Computed values

CoSi2 (Fm-3m), randomly placed Si atoms on Co sites, 12.1 per 100 lattice sites, or 36% of the Co sites / r²SCAN on PBEsol geometries (remark: a cell changed shape, which a film might not allow) / rough share of the projected density of states at the Fermi level (on Co): 56 % / rough share of the projected density of states at the Fermi level (on Si): 44 %
a single Cu adatom on fcc Co(100) / transition-state theory on r²SCAN+rVV10 with RPBE's prefactor (remark: this method missed its lab check on barriers) / rate per path of hopping in the easiest direction (25 °C): 90000 s⁻¹ / rate per path of hopping in the easiest direction (100 °C): 2.9e+06 s⁻¹ / rate per path of hopping in the easiest direction (250 °C): 1.5e+08 s⁻¹ / rate per path of hopping in the easiest direction (400 °C): 1.3e+09 s⁻¹
BaAg2As2 (I4/mmm), r2SCAN structure / HSE06 + Boltzmann transport with a constant mean free path (remark: not checked against measurements) / transverse orbital magnetoresistance Δρ/ρ (averaged over three axes, with field times mean free path at 100 T nm): 2.1 % / transverse orbital magnetoresistance Δρ/ρ (averaged over three axes, with field times mean free path at 1000 T nm): 81 % / longitudinal orbital magnetoresistance Δρ/ρ (averaged over three axes, with field times mean free path at 100 T nm): 0.39 % / longitudinal orbital magnetoresistance Δρ/ρ (averaged over three axes, with field times mean free path at 1000 T nm): 6.5 %
Cl-terminated Si(111), reaction P(SiH3)3(g) + Cl* → P(SiH3)2* + SiH3Cl(g) (exchange with a surface group; the two bonds swap partners) at a surface Si atom, periodic cell with a 1.15 nm² cross section / r²SCAN+rVV10 (remark: so low a frequency is only rough) / lower bound on the transition state's imaginary frequency: 80 cm-1
gas-phase electron-impact dissociative ionization MoCl2Br3 + e⁻ → Br⁺ + MoCl2Br2 + 2e⁻ / ωB97M-V//ωB97X-D3(BJ) (remark: not checked against measurements) / thermochemical threshold energy at 0 K: 12.68 eV
an As dangling bond (backed by one Al, one Ga and one In) near the interface of Al2O3 on As-terminated In0.5Ga0.5As(001), 1.1 Å into the In0.5Ga0.5As from interface 1, the upper As-terminated (001) face of In0.5Ga0.5As against Al2O3 / HISS (remark: one site in one model; shallow levels aren't counted) / stable charge with the Fermi level at the VBM of In0.5Ga0.5As: 1 e / stable charge with the Fermi level at the CBM of In0.5Ga0.5As: -1 e
perovskite PbTiO3, stress-free, space group P4mm, pseudocubic axes a ≤ b ≤ c / PBEsol (remark: the same calculation in r2SCAN+rVV10 missed its lab check; functionals give different forms of the perovskite cell; the cell is polar, so this may be a frozen ferroelectric's response) / soft-mode frequency along a: 94 cm-1 / soft-mode frequency along b: 94 cm-1 / soft-mode frequency along c: 155 cm-1 / soft-mode share of the ionic permittivity along a: 0.51 / soft-mode share of the ionic permittivity along b: 0.51 / soft-mode share of the ionic permittivity along c: 0.59
monoclinic HfO2, Sr_Hf, net magnetization 2 μB (q = +2), 1 μB (q = +1), metastable geometry for q = +2 / HISS + one-dimensional multiphonon theory with HSE06 coupling (remark: the host also self-traps holes; from an extrapolated curve; such values missed their lab check badly, and real capture can be far faster) / direct multiphonon capture cross-section at 300 K (hole capture at charge +1): 1.4e-17 cm²